Calculated properties

We ran r²SCAN+rVV10 on the ligand transfer F* + Hacac → acac* + HF, which hands acac to a top Sr atom (originally bonded to 7 F) on (111) SrF2 (1.29 nm² cell) (remark: the saddle may be that of another motion) and found that its QTAIM charge of the reacting Sr atom in the transition state is 1.73 e, its QTAIM charge of the reacting F atom in the transition state is -0.76 e and its QTAIM charge of the reacting H atom in the transition state is 0.73 e.